First-principles data

Q: What does HSE06 on r²SCAN geometries give for Ga-site Mg at the 90° Sb-core Shockley partial in GaSb (space group No. 216) (Burgers vector 1/6⟨112⟩, line along ⟨110⟩, glide plane (111), core structure: glide set, with the double-period reconstruction, one defect per 17.3 Å of line) (remark: the same calculation in r2SCAN missed its lab check in Si; includes the potential of a charged line, which depends on the cell; an electronic state is unsure)?
A: The binding energy to the dislocation (positive = attractive) at a Fermi level 0.1 eV above the VBM is 0.64 eV and the binding energy to the dislocation (positive = attractive) at a Fermi level 0.58 eV above the VBM is 0.64 eV.

Task: estimate the DFT-HSE06 result for a vanadium atom occupying a B lattice site in zincblende BN (charge -1, spin 3/2, about C3v symmetry, nucleus: N with 4 B at 1.53 to 1.57 Å, 4.03 Å from the atom with the most spin, mean of 3 alike).
Answer: integrated p spin density inside the atomic PAW sphere 0.004 electrons

Task: estimate the TASK on r²SCAN geometries result for a 3C-SiC crystal (F-43m) with 3.0×10²¹ titanium atoms per cubic centimeter incorporated on 6.25% of its silicon sites (periodic charge-neutral doping, pristine r2SCAN lattice constants, SOC not included) (remark: not checked against measurements).
Answer: shift of the lowest split CBM level upon doping -3.031 eV, spectral weight (split conduction band edge, lowest level) 7 %, energy of the second-lowest split conduction-band-edge level in the doped crystal relative to the undoped edge 0.014 eV and fraction of conduction-band-edge spectral weight in the second lowest of the split levels 84 %

Task: estimate the r²SCAN+rVV10 result for the reaction O-H* + O-SiCl3* → (O)2SiCl2* + HCl (later ligand exchange; following O-H* + SiCl4 → O-SiCl3* + HCl; the grafted Si is bonded to two O and one OH of the surface) on hydroxylated m-HfO₂(001) (7.6 bridging OH nm⁻²) (lateral cell size 1.06 nm²).
Answer: zero-point correction to the activation barrier (from an intermediate) -0.16 eV and ZPVE correction to the reaction energy to the separated products -0.14 eV